Simulation summary

Within ωB97M-V//r2SCAN+rVV10, the reaction Zr* + 4 F* + 3 Htfac(g) → Zr vacancy + ZrF(tfac)3(g) + 3 HF(g) (tfac = trifluoroacetylacetonate) at a top Zr atom (originally bonded to 6 F; already out on the surface, 6.4 Å from its lattice site) on fluorinated (-111) facet of m-ZrO2 carrying 18.0 F per square nanometre (restructured surface, 1.33 nm² supercell) (remark: r2SCAN+rVV10 missed its lab check on which materials etch; the surface has many rebuilt forms, and lower ones may exist; the surface is metastable, as it has a lower form) is found to have an energy change of the overall reaction per etched atom of 1.97 eV.
The reaction La* + 3 HCl(g) + 2 NH3(g) → La vacancy holding 3 H + LaCl3(NH3)2(g) at a top La atom (originally bonded to 6 O) on bare (0001) surface of hexagonal La2O3 (surface unit cell of 1.20 nm²) was studied in rev-vdW-DF2//r2SCAN+rVV10 (remark: not checked against measurements), where its energy change of the overall reaction per etched atom equals -3.03 eV.
The reaction Hf* + 4 F* + 2 HCOOH(g) → Hf vacancy + HfF2(HCOO)2(g) + 2 HF(g) at a top Hf atom (originally bonded to 6 F) on glassy HfOF2 (surface unit cell of 1.39 nm²) was studied in ωB97M-V//r2SCAN+rVV10 (remark: r2SCAN+rVV10 missed its lab check on which materials etch; one site of one small amorphous model), where its energy change of the overall reaction per etched atom equals 3.28 eV.
Within ωB97M-V//r2SCAN+rVV10, the reaction Al* + 3 F* + 2 CH4(g) → Al vacancy + AlF(CH3)2(g) + 2 HF(g) at a top Al atom (originally bonded to 6 F) on α-AlF3(01-12) at its sixfold site (1.92 nm² cell) (remark: r2SCAN+rVV10 missed its lab check on which materials etch) is found to have an energy change of the overall reaction per etched atom of 9.19 eV.
Within HSE06-D3(BJ)//r2SCAN+rVV10, the reaction Sn* + 4 F* + 2 PEt3(g) → Sn vacancy + SnF4(PEt3)2(g) at a top Sn atom (originally bonded to 6 F) on SnF4(001) (surface unit cell of 1.65 nm²) (remark: not checked against measurements) is found to have an energy change of the overall reaction per etched atom of 1.16 eV.
Within r2SCAN+rVV10, the reaction Cu* + Cl* + DME(g) → Cu vacancy + CuCl(DME)(g) (DME = 1,2-dimethoxyethane) at a top Cu atom (originally bonded to 3 Cl) on CuCl(110) (1.60 nm² cell) (remark: not checked against measurements; the whole slab distorted, so it may not be the real surface) is found to have an energy change of the overall reaction per etched atom of 1.32 eV.
Within RPBE//r2SCAN+rVV10, the etch reaction MgF2(s) + Hdmae(g) → MgF(dmae)(g) + HF(g) (dmae = 2-dimethylaminoethoxide) of bulk MgF2 [P42/mnm] (remark: only r2SCAN+rVV10 has a lab check's verdict) is found to have an energy change of the overall reaction per etched atom of 3.06 eV.
The reaction Cu* + Br* + TMEDA(g) → Cu vacancy + CuBr(TMEDA)(g) (TMEDA = tetramethylethylenediamine) at a top Cu atom (originally bonded to 3 Br) on CuBr(110) (surface unit cell of 1.78 nm²) was studied in HSE06-D3(BJ)//r2SCAN+rVV10 (remark: not checked against measurements; the whole slab distorted, so it may not be the real surface), where its energy change of the overall reaction per etched atom equals 1.09 eV.